Simulation summary

transition-state theory on rev-vdW-DF2//r²SCAN+rVV10 run on hydroxylated α-cristobalite SiO₂(101) with 4.9 single silanols per nm², reaction O-SiMe3* + OH → O-SiMe2(OH)* + Me (ligand's substitution by a radical; following O-H* + SiMe3(NMe2) → O-SiMe3* + HNMe2; the grafted Si is bonded to one O of the surface), in-plane supercell area 1.63 nm² (remark: not checked against measurements; a barrierless path may exist; other bonds change too) finished: log10 of the rate of crossing the barrier in s⁻¹ (from the gas at 1 Torr, per free site, 100 °C) = 4.3, log10 of the rate of crossing the barrier in s⁻¹ (from the gas at 1 Torr, per free site, 200 °C) = 3.9, log10 of the rate of crossing the barrier in s⁻¹ (from the gas at 1 Torr, per free site, 300 °C) = 3.7, log10 of the rate of crossing the barrier in s⁻¹ (from the gas at 1 Torr, per free site, 400 °C) = 3.6
r²SCAN on HSE06 geometries run on diamond cubic Si (space group Fd-3m), interstitial C next to interstitial C, charge -1, spin 1/2, about Cs symmetry, nucleus: Si with 4 Si at 2.32 to 2.36 Å, 3.43 Å from the atom with the most spin, mean of 2 alike (remark: the isotropic part lacks core polarization) finished: isotropic ²⁹Si hyperfine coupling a = -31.0 MHz, axial ²⁹Si hyperfine coupling b (A∥ = a + 2b) = -4.11 MHz
PBE0-D3(BJ)//ωB97X-D3(BJ) run on gaseous Ir(CNMe), name: (methyl isocyanide)iridium (remark: not checked against measurements; includes a large, rough spin-orbit shift) finished: vertical electron affinity = 0.27 eV, adiabatic electron affinity = 0.81 eV, anion vertical detachment energy = 1.08 eV
scalar-relativistic ωB97M-V run on pair of neutral B and Ga atoms in vacuum, lowest-lying state found, measured from the free-atom dissociation limit (remark: not checked against measurements) finished: interaction energy (0.1 Å apart) = 10849.0 eV, interaction energy (0.125 Å apart) = 7529.3 eV, interaction energy (0.15 Å apart) = 5449.9 eV, interaction energy (0.2 Å apart) = 3091.7 eV, interaction energy (0.25 Å apart) = 1907.7 eV, interaction energy (0.3 Å apart) = 1264.3 eV
r²SCAN run on amorphous indium gallium zinc oxide with an atomic ratio of In:Ga:Zn = 1:3:2, 96 O atoms, pristine, quenched model 4 (remark: not checked against measurements; a learned potential made the glass) finished: mean initial-state O 1s binding-energy shift (of the 22 bonded to 2 Ga and 1 Zn, relative to the mean of all) = 0.13 eV, mean initial-state O 1s binding-energy shift (of the 3 bonded to 2 Ga and 2 Zn, relative to the mean of all) = 0.37 eV, mean initial-state O 1s binding-energy shift (of the 6 bonded to 3 Ga, relative to the mean of all) = 0.48 eV, mean initial-state O 1s binding-energy shift (of the 7 bonded to 1 Ga and 2 Zn, relative to the mean of all) = -0.45 eV, mean initial-state O 1s binding-energy shift (of the 5 bonded to 1 Ga and 3 Zn, relative to the mean of all) = 0.21 eV, mean initial-state O 1s binding-energy shift (of the 7 bonded to 2 In and 1 Ga, relative to the mean of all) = -0.37 eV
transition-state theory on optB88-vdW//r²SCAN+rVV10 run on amorphous Al₂O₃ surface with an OH density of 7.2 nm⁻², reaction O-H* + MoO2Cl2 → O-MoO2Cl* + HCl at a full inhibitor layer of CF3C2H4SH (bound by CF3C2H4SH + OH* → C3H4SF3* + H2O; 2.7 per nm²), less one molecule per cell,, 1.11 nm² surface unit cell, gas-phase pressure of 10 Pa (remark: not checked against measurements; from a constrained structure, not a true saddle; one patch of a glass that a learned potential made; the slab has a lower form; with estimated vibrations) finished: log10 of the rate constant of the reaction from the adsorbed state in s⁻¹ (400 °C) = 3.8
HSE06 on r²SCAN geometries run on amorphous In-Ga-Zn oxide (In:Ga:Zn = 5:1:6), O atom (bonded to 1 In and 3 Zn at 2.01 to 2.17 Å), defect-free, quenched sample 1 (remark: such values missed their lab check; a learned potential made the glass) finished: quadrupole coupling C_Q of ¹⁷O = 2.18 MHz
rev-vdW-DF2 run on single hafnium atom substituted into the titanium lattice 2.2 Å beneath the (0001) face (remark: magnetic, but relaxed without spin) finished: height of Hf above the clean surface's top atoms = -2.10 Å, displacement of Hf from the lattice site = 0.07 Å, distance from Hf to the nearest Ti = 2.82 Å, Bader charge of Hf = -0.55 e, largest displacement of a host atom = 0.14 Å
ωB97M(2) with measured sublimation enthalpies run on reaction Mo(PF3)6(g) + 12 (CH3)3CNH2(g) → Mo(s) + 12 CH3C(CH2)CH3(g) + 6 N2(g) + 6 PH3(g) + 18 HF(g) (remark: the same calculation in ωB97M-V missed its lab check) finished: reaction enthalpy at 298 K = 25.53 eV
r²SCAN+rVV10 run on bare Ru(0001), C atom (bonded to 3 H and C; one of 3 alike) of intact adsorbed GaEt3, coverage 0.99 per nm² (remark: at best metastable, as a reacted form is lower) finished: shortest bond length C-H = 1.09 Å, longest bond length C-H = 1.10 Å, bond length C-C = 1.53 Å, height above the adsorbate-free surface's top heavy atom = 3.3 Å
HSE06 run on wurtzite AlN with 16.7% Be and 16.7% Sn on the cation sublattice, no applied stress, one SQS realization with cell contents Al₃₂Be₈Sn₈N₄₈ (remark: the same calculation in r2SCAN+rVV10 missed its lab check) finished: electromechanical coupling kt² = 5.7 %
RPBE run on CaF2-type NiSi₂, zirconium substitutional on nickel (ZrNi) (remark: not checked against measurements) finished: lowest principal value of the elastic dipole (positive if it expands the crystal) = 16.3 eV, middle principal value of the elastic dipole (positive if it expands the crystal) = 20.5 eV, highest principal value of the elastic dipole (positive if it expands the crystal) = 20.5 eV
RPBE on r²SCAN geometries run on Rh substituting for Ti in amorphous Ti₄₂Si₈N₅₀, site-averaged (remark: not checked against measurements; a learned potential made the glass; some hops don't start from their lowest state; some hops differ from the host atom's; other atoms move most in some hops; sites were chosen for an easy hop of the host's atom) finished: activation energy of the vacancy hop relative to Ti's own (barrier difference less binding) = 0.11 eV
HSE06 (partly with r²SCAN force constants) + T-matrix and Boltzmann transport run on 4H-SiC, tin substitutional on carbon (SnC), 4H polytype, C(h) site, q = +1, 1 unpaired electron, no phonon-carrier scattering, directionally averaged (remark: the same calculation in r2SCAN missed its lab check on dopants that give free carriers; the defect's scattering is probably a little low; leaves out scattering by the defect's spin or reorientation; rough, as its electronic state depends on the k-points) finished: threshold defect concentration (lowering the lattice thermal conductivity at 300 K by 10%) = 8.7e+17 cm⁻³, threshold defect concentration (lowering the lattice thermal conductivity at 300 K by 50%) = 2e+19 cm⁻³
HISS run on interstitial H near the interface of HfO2 on In-terminated InP(001), 1.5 Å into the InP from interface 2, the lower cation-terminated (001) face of InP against HfO2, bonded to 1 P at charge +1, bonded to 1 P at charge -1 (remark: one site in one model; one charge is only metastable; a charge may be bound only by the small cell; the same calculation in HSE06 missed its lab check) finished: transition level above valence band of InP (+1/0) = 2.13 eV, transition level above valence band of InP (0/-1) = 1.72 eV
harmonic transition-state theory on r²SCAN+rVV10//rev-vdW-DF2 run on SiCl₃F* → SiCl₂F* + Cl* on Ru/Si-terminated RuSi(110) with the CsCl structure (remark: the same calculation in rev-vdW-DF2 missed its lab check on barriers; DFT didn't follow the whole path) finished: log10 of the forward rate constant in s⁻¹ (200 °C) = 5.1, log10 of the forward rate constant in s⁻¹ (300 °C) = 6.2, log10 of the forward rate constant in s⁻¹ (400 °C) = 7.1, log10 of the backward rate constant in s⁻¹ (300 °C, per site at unit coverages) = -2.1, log10 of the reaction probability per collision from the gas (300 °C) = -5.9
rev-vdW-DF2 run on dissociation of adsorbed Co(CH₂CHCH₂) into Co* and CH₂CHCH₂* on Co(0001) (remark: this method puts whole depositions too far uphill) finished: reaction energy (each species adsorbed separately) = -0.21 eV
ωB97M-V with measured sublimation enthalpies and rev-vdW-DF2's formation energy of the solid run on the reaction TaCp(CO)4(g) + 3 AlH3(N(CH3)3)(g) → Al3Ta(s) + CpH(g) + 3 N(CH3)3(g) + 4 CO(g) + 4 H2(g) (remark: this method missed its lab check) finished: reaction enthalpy at 298 K = 1.31 eV
HSE06 run on Pd replacing one Se atom in isolated 1L pentagonal PdSe₂ (remark: such values missed their lab check) finished: transition level above valence band (0/-1) = 2.02 eV, transition level below conduction band (0/-1) = 0.19 eV, transition level relative to the vacuum level (0/-1) = -3.95 eV
RPBE + Boltzmann transport run on YRu2Si2 (space group I4/mmm) (remark: the same calculation in r2SCAN missed its lab check) finished: electron mean free path at 295 K, as ρλ over the phonon-limited resistivity (along a) = 8.18 nm, electron mean free path at 295 K, as ρλ over the phonon-limited resistivity (along c) = 8.44 nm, current-weighted electron mean free path at 295 K (along a) = 8.66 nm, current-weighted electron mean free path at 295 K (along c) = 8.91 nm
HSE06 on r²SCAN geometries run on amorphous oxide of In and Zn in the atomic ratio 1:1, Zn atom (bonded to 4 O; 3.21 Å from the defect) at interstitial H (charge -1; as H on metal; nearest metals Zn at 1.6 Å, Zn at 1.8 Å, In at 2.6 Å, In at 2.8 Å and Zn at 3.2 Å) (remark: such values missed their lab check; a learned potential made the glass; usually not the lowest form at this charge; includes a lasting rearrangement of the glass) finished: quadrupole coupling C_Q of ⁶⁷Zn = 31.2 MHz
rev-vdW-DF2 run on gaseous AlC4Cl2H10N in the saturated vapor over solid Al2(NHtBu)2Cl4, hypothetical P21/c molecular crystal with 2 formula units in the primitive cell, packing taken from the Ga analog (remark: this method missed its lab check on differences between like compounds; melting and decomposition are ignored; this method overstates metal-organics' vapor pressures, on average over tenfold; a very soft mode may overstate the entropy and pressure; this functional's sublimation energies depend on the pseudopotentials) finished: mole fraction (at the temperature where the vapor pressure is 1 Torr) = 2.1e-10
a collision-limit estimate on r²SCAN-D4//PBE0-D3(BJ) run on gas-phase reaction Mo(C4H6)(CO)4 → Mo(C4H6)(CO)3 + CO, C4H6: butadiene (remark: not checked against measurements) finished: log10 of an upper bound on the high-pressure rate constant in s⁻¹ (200 °C) = 2.6, log10 of an upper bound on the high-pressure rate constant in s⁻¹ (300 °C) = 5.3, log10 of an upper bound on the high-pressure rate constant in s⁻¹ (400 °C) = 7.2
r²SCAN + SOC run on ReTiSi (space group P6̄2m, hexagonal), geometry optimized at the r²SCAN level finished: product ρλ of resistivity and mean free path (constant mean free path, along a) = 67.6 ×10⁻¹⁶ Ω m², product ρλ of resistivity and mean free path (constant mean free path, along c) = 19.2 ×10⁻¹⁶ Ω m², product ρλ of resistivity and mean free path (constant mean free path, from the conductivity's mean over directions) = 36.8 ×10⁻¹⁶ Ω m²
LDA run on polar orthorhombic HfO₂ (space group 29) with cation-site Al at 12.5% and compensating O vacancies on 3.12% of the O sublattice, cell relaxed to zero stress, single Hf₂₈Al₄O₆₂ SQS, all units switched together through Pbcm, oxygen penetrating the cation planes (remark: the same calculation in r2SCAN+rVV10 missed its lab check; a more distorted form of the stress-free polar phase is lower; real films switch at far lower fields) finished: intrinsic coercive field from the path's steepest slope (forward) = 18.7 MV/cm, intrinsic coercive field from the path's steepest slope (backward) = 17.6 MV/cm
r²SCAN + T-matrix run on BN (space group F4̄3m, cubic), arsenic substitutional on boron (AsB), q = +1, 1 unpaired spin (remark: not checked against measurements; the defect's scattering is probably a little low; a weak resonance can come from the cell's size; leaves out scattering by the defect's spin or reorientation) finished: resonant phonon-scattering frequency = 7.7 THz
r²SCAN-D4//ωB97X-D3(BJ) run on gas-phase electron-impact dissociative ionization e + MoCl₅(OH) → MoCl₄(OH)⁺ + Cl + 2e (remark: not checked against measurements) finished: thermochemical threshold energy at 0 K = 10.38 eV
r²SCAN+rVV10 run on polar orthorhombic HfO₂ (space group 29) with cation-site Mg at 3.12% and compensating O vacancies on 1.56% of the O sublattice, ε = 0% (biaxial), (111) film, Hf₃₁MgO₆₃ SQS supercell, uniform P reversal along the tetragonal-mediated path (remark: not checked against measurements; the tetragonal structure is distorted) finished: switching barrier = 67.7 meV per formula unit, energy of the reversed state relative to the start, with the dopants left in place = 9.6 meV per formula unit, spontaneous polarization (half the charge switched along c) = 50.1 μC/cm², spontaneous polarization (normal to the film) = 29.2 μC/cm²
r²SCAN run on amorphous indium gallium zinc oxide with an atomic ratio of In:Ga:Zn = 2:1:1, O atom (bonded to 2 In and 1 Ga at 1.85 to 2.19 Å), pristine, quenched model 7 (remark: such values missed their lab check; a learned potential made the glass) finished: quadrupole coupling C_Q of ¹⁷O = 5.19 MHz, field-gradient asymmetry η = 0.05
r²SCAN run on an O vacancy near the interface of SiO2 on relaxed Si0.25Ge0.75(001), 0.1 Å into the Si0.25Ge0.75 from interface 1, total charge 0, reaction: Si-Si + H2 → Si-H + H-Si (remark: one path at one site in one model; not checked against measurements) finished: energy of the transition state relative to the neutral site alone and H2 in the gas = 2.21 eV, energy of the final state relative to the neutral site alone and H2 in the gas = 0.53 eV
r²SCAN+rVV10 on rescaled rev-vdW-DF2 geometries run on Sn_Co in CoSi₂(110) (top surface layer, Co/Si-terminated), optimized geometry has Sn off its nominal site (remark: the same calculation in rev-vdW-DF2 missed its lab check on pure metals) finished: substitution energy (Sn taken from solid α-Sn, Co returned to ferromagnetic solid Co) = 0.35 eV, segregation energy (from the like site 3.8 Å deep, negative if this site is favored) = -3.53 eV
r²SCAN run on the (321) twin boundary in C11b WSi2 (remark: not checked against measurements) finished: work of separation = 3.43 J/m²